DFT results

Formula	Case	Functional	Remark	Result
clean β-Si3N4(0001) slab	surface N atom (bonded to 2 Si, and to Si of the adsorbate; 0.3 Å below the adsorbate-free surface's top heavy atom) beside reacted trisilylamine (split into H6NSi3 (on N and Si) and 3 × H (on Si)), coverage = 0.67/nm2	r2SCAN ΔSCF on r2SCAN+rVV10 geometries	its lab check passed, but had no case like this; the surface is metastable, as it has a lower form; other products may be lower	N 1s BE (vs. E_vac of the adsorbate-free surface, one-point calibration to experiment) 403.51 eV; ΔBE(N 1s) vs. the substrate peak 0.88 eV; initial-state N 1s chemical shift referenced to the substrate signal 0.80 eV; final-state contribution to the N 1s core-level shift relative to the substrate peak 0.08 eV
Ru(0001) with 1 ML of H in fcc sites	N atom (bonded to 2 C and Si) of intact adsorbed SiH3(NMe2), coverage = 0.99/nm2	PBEsol ΔSCF on r2SCAN+rVV10 geometries	its lab check passed, but had no case like this	N 1s core-level binding energy (CLBE, Fermi-level reference, aligned to one measured peak) 398.72 eV
pristine W(110)	N atom (bonded to 3 H, and to W of the surface) of intact adsorbed NH3, coverage = 0.88/nm2	RPBE ΔSCF on r2SCAN+rVV10 geometries	its lab check passed, but had no case like this	N 1s core-level binding energy (CLBE, Fermi-level reference, aligned to one measured peak) 400.18 eV
HfO2/SiO2/Si0.75Ge0.25(001) (channel strained to Si)	added N atom (bonded to 2 H at 1.00 to 1.01 Å and 1 Si at 1.70 Å; 0.3 Å into the amorphous SiO2 from the Si0.75Ge0.25/SiO2 interface at the channel's upper face) at a Si dangling bond (backed by one Ge, one O and one Si) with added NH2 (charge 0; 0.3 Å into the amorphous SiO2 from the Si0.75Ge0.25/SiO2 interface at the channel's upper face) in a stack	r2SCAN ΔSCF on HSE06 geometries	atoms' shifts narrowly missed their lab check; one small model of the interface; the alloy is an ordered stand-in	N 1s BE referenced to the Si0.75Ge0.25 VBM (calibrated to a single experimental peak) 397.97 eV
TaN(100) (cubic, clean, distorted)	N atom (in C12H30N4W; bonded to C and W, and to Ta of the surface; one of 2 alike) of reacted W(NtBu)2(NMe2)2 (split into C10H24N3W (on N and Ta) and C2H6N (on Ta)), coverage = 0.65/nm2	r2SCAN ΔSCF on r2SCAN+rVV10 geometries	its lab check passed, but had no case like this; the thin slab distorts; the surface is metastable, as it has a lower form; the slab is probably too thin, so it may be 0.4 eV off; other products may be lower	N 1s core-level binding energy (CLBE, Fermi-level reference, aligned to one measured peak) 397.68 eV; ΔBE(N 1s) vs. the substrate peak -0.75 eV; initial-state N 1s chemical shift referenced to the substrate signal -1.13 eV; final-state contribution to the N 1s core-level shift relative to the substrate peak 0.38 eV
NH2/H-terminated Si(100)-(2×1) (one of each per dimer, all NH2 on the same side of the dimer row)	surface N atom (bonded to H and Si, and to C of the adsorbate; level with the adsorbate-free surface's top heavy atom) beside reacted CF2 (turned into CHF2 (with H from the slab, on N)), coverage = 0.85/nm2	PBEsol ΔSCF on r2SCAN+rVV10 geometries	other products may be lower	N 1s BE (vs. E_vac of the adsorbate-free surface, one-point calibration to experiment) 403.20 eV
clean Ge(100)-p(2×2) surface with asymmetric dimers	N atom (bonded to H and 2 C) of intact adsorbed pyrrole, coverage = 0.78/nm2	r2SCAN ΔSCF on r2SCAN+rVV10 geometries	less sure, as electrons probably drifted into a level that the hole pulls down	N 1s BE (vs. E_vac of the adsorbate-free surface, one-point calibration to experiment) 405.47 eV
pristine GaN(10-10)	N atom (in C4H13N2Si; bonded to 2 C and Si, and to Ga of the surface) of reacted SiH(NMe2)3 (split into C4H13N2Si (on Ga and N) and C2H6N (on Ga)), coverage = 1.01/nm2	PBEsol ΔSCF on r2SCAN+rVV10 geometries	its lab check passed, but had no case like this; other products may be lower	N 1s BE (vs. E_vac of the adsorbate-free surface, one-point calibration to experiment) 404.70 eV; ΔBE(N 1s) vs. the substrate peak 2.62 eV